Computed values

crystal; symmetry; functional; result; observed
Tl₆LiNa₁₂; #148; r2SCAN+rVV10; "D_calc 4.70 g/cm³; energy relative to competing phases 22 meV per atom; atomization energy per atom 1.66 eV per atom; electronic DOS g(EF) 0.49 per eV per atom"; -
SrCu9Ge4; I4/mcm; r2SCAN; "D_calc 7.87 g/cm³; energy relative to competing phases -24 meV per atom; atomization energy per atom 3.91 eV per atom; electronic DOS g(EF) 0.18 per eV per atom"; -
Ba4HgO; Cmcm; rev-vdW-DF2; "D_calc 4.85 g/cm³; energy relative to competing phases 49 meV per atom; electronic DOS g(EF) 0.78 per eV per atom"; -
GaInMgO₄; #160; r2SCAN; "D_calc 5.57 g/cm³; energy relative to competing phases 31 meV per atom; atomization energy per atom 4.85 eV per atom"; -
CuPtBa₂; #160; optB86b-vdW; "D_calc 6.28 g/cm³; energy relative to competing phases 35 meV per atom; electronic DOS g(EF) 1.06 per eV per atom"; -
ordered Cd₀.₂₅Zn₀.₇₅Se; #215; r2SCAN+rVV10; "D_calc 5.44 g/cm³; energy relative to competing phases 14 meV per atom; atomization energy per atom 2.94 eV per atom"; -
InCu₅Y₁₂; #71; r2SCAN; "D_calc 5.32 g/cm³; energy relative to competing phases 10 meV per atom; atomization energy per atom 4.19 eV per atom; electronic DOS g(EF) 0.70 per eV per atom"; -
NbTiB₂; #38; r2SCAN; "D_calc 6.13 g/cm³; energy relative to competing phases -1 meV per atom; atomization energy per atom 6.73 eV per atom; electronic DOS g(EF) 0.40 per eV per atom"; -
Cd₄SrO₅; #87; r2SCAN; "D_calc 7.44 g/cm³; energy relative to competing phases 6 meV per atom; atomization energy per atom 3.63 eV per atom"; -
BeZnSi2As4; I-4; r2SCAN; "D_calc 4.43 g/cm³; energy relative to competing phases 10 meV per atom; atomization energy per atom 3.54 eV per atom"; -
defect chalcopyrite Ga₂ZnS₄; -; r2SCAN; "D_calc 3.77 g/cm³; energy relative to competing phases -30 meV per atom; atomization energy per atom 3.60 eV per atom"; density 3.8 g/cm³ (defect chalcopyrite, structure uncertain)
Cs2SnP2; Ibam; r2SCAN+rVV10; "D_calc 4.05 g/cm³; energy relative to competing phases 11 meV per atom; atomization energy per atom 2.95 eV per atom"; -
YVO4; I41/amd; r2SCAN+rVV10; "D_calc 4.28 g/cm³; energy relative to competing phases -192 meV per atom; atomization energy per atom 6.78 eV per atom"; density 4.22 g/cm³ (298 K)
Y₂CaS₄; #62; r2SCAN+rVV10; "D_calc 3.50 g/cm³; energy relative to competing phases -1 meV per atom; atomization energy per atom 5.75 eV per atom"; density 3.48 g/cm³ (Yb3S4 type, low-temperature modification, X-ray)
Bi₂SrO₆; #162; r2SCAN; "D_calc 6.91 g/cm³; energy relative to competing phases 22 meV per atom; atomization energy per atom 4.06 eV per atom"; -
Nb3Mo; Fm-3m; r2SCAN; "D_calc 9.00 g/cm³; energy relative to competing phases 21 meV per atom; atomization energy per atom 6.29 eV per atom; electronic DOS g(EF) 1.08 per eV per atom"; -
Mo₃RbBr₇; #9; r2SCAN+U+rVV10; "D_calc 4.54 g/cm³; energy relative to competing phases 262 meV per atom"; -
hcp Zn; #194; vdW-DF-cx; "D_calc 7.59 g/cm³; energy relative to competing phases -2 meV per atom; electronic DOS g(EF) 0.19 per eV per atom"; density 7100 kg/m³ (hcp, 293 K)
Cd₂CaP₂; #164; r2SCAN; "D_calc 4.85 g/cm³; energy relative to competing phases -102 meV per atom; atomization energy per atom 2.93 eV per atom"; density 4.87 g/cm³ (CaAl2Si2 type, X-ray density, X-ray diffraction)
La₄N₃H; #65; r2SCAN; "D_calc 6.77 g/cm³; energy relative to competing phases 23 meV per atom; atomization energy per atom 5.35 eV per atom; electronic DOS g(EF) 0.40 per eV per atom"; -
MoLuO₄; #2; r2SCAN; "D_calc 7.42 g/cm³; energy relative to competing phases 69 meV per atom; atomization energy per atom 6.38 eV per atom"; -
ordered Ga₀.₅Al₀.₅O; #166; r2SCAN; "D_calc 5.19 g/cm³; energy relative to competing phases 97 meV per atom; atomization energy per atom 5.44 eV per atom; electronic DOS g(EF) 0.01 per eV per atom"; -
SrGe₂O₅; #64; r2SCAN; "D_calc 5.68 g/cm³; energy relative to competing phases 19 meV per atom; atomization energy per atom 5.21 eV per atom"; -
Ta₂HfN; #129; PBEsol; "D_calc 15.53 g/cm³; energy relative to competing phases 47 meV per atom; electronic DOS g(EF) 0.59 per eV per atom"; -